Compound  Space group  System  Functional  Assured complexity factor of the holes in HSE06  Least vertical distance from the holes' band to the next, near its edge, in HSE06 [eV]
Mg6SbAsN2  #123  carriers: holes  a calculation of masses (PBEsol's bands fitted to HSE06's, with spin-orbit coupling)  1.3  0.06